First-principles data

compound  space group  case  functional  result
V3CAs  Cmcm  -  DFT (PBEsol)  density of states within about 0.2 eV of the Fermi level 0.829 states/eV per atom; shear modulus (Hill average) 84.10 GPa; Young's modulus (Hill average) 222.4 GPa; Poisson's ratio (Hill average) 0.323; longitudinal speed of sound in a polycrystal 6.877 km/s; transverse speed of sound in a polycrystal 3.519 km/s
UIrSi  Pnma  +1% biaxial strain parallel to (001)  r2SCAN meta-GGA  net moment 0.6 μB per atom
zeta-Ta4C3  -  -  DFT (PBEsol)  volume 12 Å³ per atom
Sr2AgAuBi2  P-4m2  ε = +2% along [100], all other strain components zero  DFT-LDA  density of states within about 0.2 eV of the Fermi level 0.112 states/eV per atom